First-principles data

Within r2SCAN+rVV10, monoclinic Ag3IrI2Cl6 (space group C2/m) is found to have a plasma frequency of 1.94 eV, a rms Fermi velocity of 2.21 ×10⁵ m/s, a resistivity times mean free path of 32.0 ×10⁻¹⁶ Ω m², a lowest plasma frequency of 1.03 eV, a highest plasma frequency of 2.52 eV and a resistivity times mean free path along best axis of 21.4 ×10⁻¹⁶ Ω m².